the gas-phase ion-pair formation e⁻ + SiFCl → SiCl⁺ + F⁻ + e⁻ / r²SCAN-D4//ωB97X-D3(BJ) (remark: not checked against measurements) / thermochemical threshold energy at 0 K: 10.44 eV